{"formula": "Pd2ZnIn2", "sg": "P4/mbm", "case": "(100) surface, 10.3 Å film", "xc": "rev-vdW-DF2", "WF [eV]": 4.63}
{"formula": "Mg3Y3IrPt2 (10-10) surface", "sg": "P-62m, No. 189", "case": "film thickness 6.3 Å", "xc": "hybrid DFT (HSE06)", "WF [eV]": 3.24}
{"formula": "Ba2CuZn (10-10) surface", "sg": "P63/mmc, No. 194", "case": "film thickness 11.5 Å", "xc": "DFT (PBEsol)", "WF [eV]": 2.61}
{"formula": "Pt4Ag", "case": "(101) film, thickness ≈ 10 Å, indexed as {531} in the underlying cubic cell, Pd substituted for the outermost Pt", "xc": "HISS", "WF [eV]": 4.84}
{"formula": "SrYO (001) surface", "sg": "C2/m, No. 12", "case": "film thickness 7.8 Å", "xc": "HISS", "WF [eV]": 2.52}
{"formula": "Ni4ZnO5", "case": "(001) film, slab thickness ca. 7 Å, Miller indices {110} referred to the underlying cubic lattice", "xc": "DFT (PBEsol)", "remark": "not the ground state", "WF [eV]": 4.56}
{"formula": "Ru4FeIr4", "sg": "I4/mmm", "case": "(100) surface, 8.0 Å film", "xc": "DFT (PBEsol)", "WF [eV]": 4.74}
{"formula": "SrNi4P2", "case": "(001) film, slab thickness of about 9 Å, indexed in the ordered cell, Sr atoms nearest the surface replaced with Ba", "xc": "hybrid DFT (HSE06)", "remark": "doubtful: this k-mesh is coarse for a metal", "WF [eV]": 3.16}
{"formula": "MgLaCuZn (110) surface", "sg": "F-43m, No. 216", "case": "film thickness 7.3 Å", "xc": "vdW-DF", "WF [eV]": 2.59}
{"formula": "BaMg2Au (001) surface", "sg": "Cmcm, No. 63", "case": "film thickness 12.6 Å", "xc": "DFT (r2SCAN)", "WF [eV]": 3.15}
{"formula": "Nb5Te4 (101) surface", "sg": "I4/m, No. 87", "case": "film thickness 13.7 Å", "xc": "r2SCAN+SOC", "WF [eV]": 3.97}
{"formula": "RhNiCuGa (110) surface", "sg": "F-43m, No. 216", "case": "film thickness 4.1 Å", "xc": "DFT (r2SCAN)", "WF [eV]": 4.86}